| formula | symmetry | functional | result |
|---|---|---|---|
| AuSe₃Te₄Y₈ | R3̄m, rhombohedral | r2SCAN+rVV10 | mean interband ε2 from 800 to 2500 nm 22 |
| Sr2AgTcO6 | P21/c | r2SCAN | hole mass (at 10° from the normal to the ab plane) 0.37 m_e; hole mass (along b) 1.4 m_e; hole mass (at 10° from a) 2.5 m_e |
| AuBa₂O₄Sc | P4/mmm, tetragonal | r2SCAN | electron mass (in the ab plane) 0.75 m_e; electron mass (along c) 6.2 m_e |
| Ni₄Si | I4/m, tetragonal | r2SCAN | width of hyperbolic range 0.00 eV; mean interband ε2 from 800 to 2500 nm 45 |
| Cu₂La₂Pd | C2/m, monoclinic | r2SCAN | nearest neighbours (Cu–Cu) 2.42 Å; nearest neighbours (Pd–Cu) 2.57 Å; nearest neighbours (La–Pd) 3.02 Å |
| CoCuGe₄La₂ | Amm2, orthorhombic | r2SCAN | resistivity times mean free path along worst axis 46.5 ×10⁻¹⁶ Ω m² |
| Er2Co3Si5 | C2/c | r2SCAN | volume 14.3 Å³ per atom |
| AlNb₁₄W | P4/mmm, tetragonal | r2SCAN | formation energy -0.04 eV per atom |
| Cl₄PbZn | I4₁/amd, tetragonal | r2SCAN+rVV10 | volume 28.3 Å³ per atom |
| Rb2Mg(H2P2O7)2·2H2O | P-1 | r2SCAN | field gradient Vzz (Rb) -3.51 ×10²¹ V/m²; field gradient's asymmetry (Rb) 0.46; quadrupole coupling size (Rb) 11.3 MHz; highest NQR line (Rb) 5.86 MHz; field gradient Vzz (Mg) -0.31 ×10²¹ V/m²; field gradient's asymmetry (Mg) 0.84 |
| AgPdS₄V₂ | P3̄m1, trigonal | r2SCAN | plasma frequency 1.89 eV; rms Fermi velocity 2.28 ×10⁵ m/s; resistivity times mean free path 35.4 ×10⁻¹⁶ Ω m²; lowest plasma frequency 0.73 eV; highest plasma frequency 2.25 eV; resistivity times mean free path along best axis 25.5 ×10⁻¹⁶ Ω m² |
| CaO₄V₂ | Fddd, orthorhombic | r2SCAN+U | mean Bader basin volume (Ca) 12.8 Å³; mean Bader basin volume (V) 8.4 Å³; mean Bader basin volume (O) 13.6 Å³ |
| AlCu₂MgTe₄ | I4̄2m, tetragonal | r2SCAN+rVV10 | width of hyperbolic range 0.00 eV; mean interband ε2 from 800 to 2500 nm 3.7 |
| Br₂I₄NaU | C2, monoclinic | r2SCAN+U | energy above hull 46 meV/atom; density 4.59 g/cm³ |
| AuSiTe | Pnma, orthorhombic | r2SCAN+rVV10 | states at the Fermi level per eV per atom of its element (Au 5d) 0.039; states at the Fermi level per eV per atom of its element (Si 3p) 0.18; states at the Fermi level per eV per atom of its element (Te 5s) 0.003; states at the Fermi level per eV per atom of its element (Te 5p) 0.25 |
| Cl₆CuK₂Pb | P2₁/c, monoclinic | r2SCAN+U+rVV10 | band centre from the valence band top (filled shells, Cu 3d) -3.82 eV; electrons per atom (filled shells, Cl 3p) 5.6; band centre from the valence band top (filled shells, Cl 3p) -2.12 eV |
| NiBr₂ (nickel bromide) | R3̄m, rhombohedral | r2SCAN+U+rVV10 shifted to the HSE06 gap | refractive index at 589 nm (across c) 2.19; refractive index at 589 nm (along c) 2.10 |
| AlAuCaGa | C2/m, monoclinic | r2SCAN | absorption of a small sphere in water (400 to 700 nm) 13 μm²/μm³; absorption of a small sphere in water (700 to 1350 nm) 6.2 μm²/μm³ |
| Y6Bi3SbSe2 | C2/m | r2SCAN+rVV10 | calculated band gap 0.00 eV |
| Ag₃Cl₄Na | I4̄2m, tetragonal | r2SCAN+rVV10 | hole mass (in the ab plane) 1.4 m_e; hole mass (along c) 2.9 m_e |
| CrNa₃O₆Y₂ | C2/m, monoclinic | r2SCAN+U | other spins edge below the valence band top 0.99 eV; other spins edge above the conduction band bottom 0.50 eV |
| HfP₄Sr₂Th | P2/m, monoclinic | r2SCAN+rVV10 | interband ε2 (0.5 eV) 1.8; interband ε2 (0.75 eV) 3.6; interband ε2 (1 eV) 7.2; interband ε2 (1.25 eV) 8.9; interband ε2 (1.5 eV) 9.1; interband ε2 (2 eV) 12 |
| AsBO₃Sr₃ | P6₃/mmc, hexagonal | r2SCAN shifted to the HSE06 gap | refractive index at 589 nm (across c) 2.38; refractive index at 589 nm (along c) 2.26 |
| GaI₅Y₄ | C2/m, monoclinic | r2SCAN+rVV10 | absorption of a small sphere in water (400 to 700 nm) 14 μm²/μm³; absorption of a small sphere in water (700 to 1350 nm) 8.1 μm²/μm³ |